Computed values

| formula | space group | system | functional | remark | result | experiment |
|---|---|---|---|---|---|---|
| N₆TiY₈ | R3̄ | (011̄8) surface | DFT-PBEsol | - | surface formation energy 1.58 J m⁻² | - |
| SbScTe | Pnma | - | DFT-HSE06 | - | calculated smallest direct gap 0.79 eV | - |
| TiGe2 | Cmcm | no spin | DFT-r2SCAN | - | density ρ 6.65 g cm⁻³; cohesion energy 4.55 eV per atom; DOS at E_F 0.261 per eV per atom | TiGe2 (TiSi2 type, Fddd): density = 6.69 g/cm³ (X-ray) |
| Bi₃Tb₄ | I4̄3d | - | r²SCAN+rVV10, quasi-harmonic to first order | - | r2SCAN thermal pressure coefficient at 300 K 2.37 MPa/K; r2SCAN mean Grüneisen constant at 300 K including London dispersion 1.67; α_L (directional avg., 300 K, r2SCAN+vdW) 12.4 10⁻⁶/K | - |
| ordered Hf₀.₇₅Ti₀.₂₅O₂ | P1̄ | - | DFT-HSE06 | - | calculated smallest direct gap 4.66 eV; calculated band-gap energy (incl. SOC) 4.59 eV | - |
| O₂Zr₅ | C2/m | - | DFT-r2SCAN | - | average volume per atom 17.1 Å³ per atom | - |
| Cu₃Se₄Ti | P4̄3m | - | DFT-r2SCAN | - | bulk modulus B_0 32 GPa | - |
| Ba₃N₄O₉Si₆ | P3 | - | DFT-r2SCAN | - | bulk modulus B_0 93 GPa | - |
| ordered Ge₀.₁₂₅Si₀.₈₇₅O₂ | P3₁21 | - | DFT-r2SCAN | - | phonon MFP at 50% of cumulative κ_L at 300 K from the Boltzmann transport equation with r2SCAN 27.5 nm; Γ_4ph/Γ_total of heat-carrying phonons at 300 K (r2SCAN, BTE) 32.2 % | - |
| GaHgSbTe | I2₁2₁2₁ | (011) surface | DFT-r2SCAN | - | surface formation energy 0.37 J m⁻² | - |
| MnCo3Ge2 | P-3m1 | - | DFT-r2SCAN | - | density ρ 8.91 g cm⁻³; decomposition energy (negative if stable) 30 meV per atom; cohesion energy 4.38 eV per atom; DOS at E_F 0.28 per eV per atom | - |
| 2H-silicon carbide | P6₃mc | - | DFT-r2SCAN | - | bulk modulus B_0 228 GPa | SiC (β, F-43m): bulk modulus = 220 GPa |
| SeSi₂ | Ama2 | temperature: 300, grain: 20, mass of: Se, mass: 28.1 | Boltzmann equation in r²SCAN, with Se's mass set to 28.1 | - | orientationally averaged lattice thermal conductivity κ_lat with boundary scattering in 20 nm grains and the mass of one element changed (r²SCAN-BTE, T = 300 K) 5.83 W m-1 K-1 | - |
| BaFeO₈P₂ | C2/m | - | r²SCAN+U | the magnetic order is undecided | net magnetization 0.33 μ_B/atom | - |
| O₁₂RaSr₃Zr₄ | P4/mmm | - | r²SCANh, of the electrons alone, at long wavelengths | - | birefringence Δn 0.001; real part of the refractive index 2.027 | - |
| Co₂Ge₂Sm | I4/mmm | - | DFT-PBEsol | - | density ρ 8.78 g cm⁻³; DOS at E_F 0.63 per eV per atom | - |
| Pd₄S (tetrapalladium sulfide) | P4̄2₁c | - | revTPSS | - | net magnetization 0.00 μ_B/atom | - |
| PS2 | P21 | - | r²SCAN's bands fitted to HSE06's (with spin-orbit coupling) | - | band-gap energy of the bands employed, from HSE06 with spin-orbit coupling (SOC) 2.36 eV | - |
| Sc₄SiTe₃ | P2/c | - | DFT-r2SCAN | - | intraband plasma energy at the r2SCAN level 2.79 eV; electrical resistivity of a square nanowire 8 nm wide at 300 K (r2SCAN) 49.1 micro-ohm cm; electrical resistivity due to phonon scattering at 77 K, calculated with Ziman's formula and the r2SCAN functional 5.28 micro-ohm cm; Drude momentum relaxation time at T = 300 K calculated with r²SCAN 17.7 fs; phonon-limited (1/ρ)(dρ/dT) at T = 300 K 0.369 % per K; resistivity anisotropy ρ_max/ρ_min (r2SCAN) 2.33 | - |
| defect chalcopyrite zinc gallium selenide | - | - | Boltzmann equation in the hybrid HSE06 | - | relative coherence contribution to the lattice thermal conductivity at 300 K (BTE, HSE06) 0.64 %; max-to-min anisotropy ratio of the phonon thermal conductivity at 300 K from HSE06 BTE calculations 1.44; LTC in the most thermally resistive direction at 300 K from the phonon Boltzmann equation at the HSE06 level 7.65 W m-1 K-1; average fractional linewidth Γ/ω at T = 300 K from the HSE06 phonon BTE 0.71 %; directionally averaged HSE06 κ_L at 300 K 8.76 W m-1 K-1 | - |
| Gd₅Mo₂O₁₂ | C2/m | - | DFT-r2SCAN | the magnetic order is undecided | largest local moment 6.86 μ_B; saturation magnetization 0.27 T; energy of the lowest non-ferromagnetic order relative to the ferromagnetic state -5 meV per magnetic atom | - |
| Mn₇Pd₉ | I4/mmm | - | Meep, on r²SCAN | - | polarization extinction ratio (PER) of the wire grid at 193 nm 11.3 dB; TM transmittance of the wire-grid polarizer at 193 nm 25 % | - |
| OTi₄ | P2/c | - | DFT-r2SCAN | - | net magnetization 0.00 μ_B/atom | - |
| SrV2O6 | Pnma | - | r²SCAN+DMFT at 600 K with no U on the anions | - | photon energy at which an insulator's DMFT absorption coefficient reaches 5 μm⁻¹ 3.3 eV; DMFT solar absorptance of an insulating film 200 nm thick 3 %; absorption coefficient at a wavelength of 633 nm from dynamical mean-field theory 0.0 per μm; reflectivity at 633 nm (DMFT) 16 %; E_g (paramagnetic, DMFT optics) 3.3 eV | - |